Calculated properties

Task: estimate the ωB97M-V//ωB97X-D3(BJ) result for dissociative electron capture by gaseous SiHF₃ to give SiF₃ + H⁻ (remark: not checked against measurements).
Answer: thermochemical reaction threshold ΔE(0 K) 3.52 eV

Q: What does transition-state theory on optB88-vdW//r²SCAN+rVV10 (no better than guessing on published processes) give for the initial uptake of HfCl4 after the inhibitor benzotriazole (100 Pa; a layer with a one-molecule gap in each cell wherever it stays) on bare W(110) as against amorphous SiO₂ with 4.1 × 10¹⁴ OH/cm² (precursor at 10 Pa) (remark: r2SCAN+rVV10 missed its lab check on sticking probabilities; first steps on ideal surfaces, not a film's selectivity; one patch of a glass that a learned potential made; the limits are for a further step that takes 1 s or no time; the slab has a lower form; this approach missed its lab check on selectivity; uptake on SiO2 may be too low; uptake on W(110) may be too high)?
A: The lower limit of log10 r_uptake(W(110)) − log10 r_uptake(SiO₂) at 250 °C is 0.0 and the upper limit of log10(R_W(110)/R_SiO₂) for uptake at 250 °C is 2.2.

Task: estimate the r2SCAN result for an O atom (bonded to 1 Ga and 2 Zn; 3.82 Å from the defect) at an O vacancy (charge +2; the missing O was bonded to 2 In, 1 Ga and 1 Zn; nearest metals Zn at 1.9 Å, Ga at 2.0 Å, In at 2.3 Å, In at 3.1 Å and In at 3.6 Å) in amorphous InGaZnO4 of low density (5.24 g/cm³) (remark: such values missed their lab check; a learned potential made the glass; includes a lasting rearrangement of the glass).
Answer: ¹⁷O NMR quadrupolar coupling parameter C_Q 4.11 MHz and ηQ 0.46

Task: estimate the HSE06 on r²SCAN+rVV10 geometries result for polar orthorhombic HfO₂ doped with 6.25% Ce (cation-site basis), dopant-ordered by filling adjacent cation planes perpendicular to the Pca2_1 c axis in turn (stress-free, Hf30Ce2O64 cell, uniform polarization reversal through the tetragonal structure).
Answer: calculated band gap (at the transition state) 4.09 eV